Simulation summary

a free-standing (-111) film of 5 cation layers cut from monoclinic (P21/c) HfO2, with 1 × (O replaced by 2 Cl) on each face per 44 Å² cell; r2SCAN+rVV10 (remark: not checked against measurements); interlayer spacing between cation layers 1 and 2 (numbered from the surface, averaged over both faces) 3.116 Å; interlayer spacing between cation layers 2 and 3 (numbered from the surface, averaged over both faces) 3.141 Å
unsupported (100) nanosheet comprising 6 cationic layers of orthorhombic Pca21-ZrO2, polar axis along c, each face with 1 extra O in peroxide form per 26 Å² surface cell; r2SCAN+rVV10 (remark: not checked against measurements; it may have no barrier to the lower form; only metastable); interlayer spacing between cation layers 1 and 2 (numbered from the surface, averaged over both faces) 2.641 Å; interlayer spacing between cation layers 2 and 3 (numbered from the surface, averaged over both faces) 2.655 Å; interlayer spacing between cation layers 3 and 4 (numbered from the surface, averaged over both faces) 2.650 Å
freestanding (001)-oriented antipolar Pbca Hf0.5Zr0.5O2 thin film with a thickness of 6 cation layers, 10.0 x 5.2 x 5.1 Å reference cell for hkl, interleaved Hf and Zr planes, uncovered surfaces; r2SCAN+rVV10 (remark: not checked against measurements); interlayer spacing between cation layers 1 and 2 (numbered from the surface, averaged over both faces) 2.491 Å; interlayer spacing between cation layers 2 and 3 (numbered from the surface, averaged over both faces) 2.534 Å; interlayer spacing between cation layers 3 and 4 (numbered from the surface, averaged over both faces) 2.529 Å
a free-standing (111) film of 5 cation layers cut from cubic (fluorite, Fm-3m) CeO2, bare; r2SCAN+rVV10 (remark: not checked against measurements); interlayer spacing between cation layers 1 and 2 (numbered from the surface, averaged over both faces) 3.111 Å; interlayer spacing between cation layers 2 and 3 (numbered from the surface, averaged over both faces) 3.135 Å
a free-standing (001) film of 6 cation layers cut from β (C2/m) Ga2O3, indexed on a 12.2 × 3.0 × 5.8 Å cell, 2×1 cell, with 1 NH3 taken up on each face per 37 Å² cell; r2SCAN+rVV10 (remark: not checked against measurements); interlayer spacing between cation layers 1 and 2 (numbered from the surface, averaged over both faces) 2.723 Å; interlayer spacing between cation layers 2 and 3 (numbered from the surface, averaged over both faces) 2.932 Å; interlayer spacing between cation layers 3 and 4 (numbered from the surface, averaged over both faces) 2.710 Å
isolated ZnO(10-10) slab of 6 cation planes built from the P6_3mc wurtzite phase, 2×1 surface unit cell, area 34 Å², NH3 adsorbed on both sides, 2 on each; r2SCAN+rVV10 (remark: not checked against measurements); interlayer spacing between cation layers 1 and 2 (numbered from the surface, averaged over both faces) 2.824 Å; interlayer spacing between cation layers 2 and 3 (numbered from the surface, averaged over both faces) 2.800 Å; interlayer spacing between cation layers 3 and 4 (numbered from the surface, averaged over both faces) 2.797 Å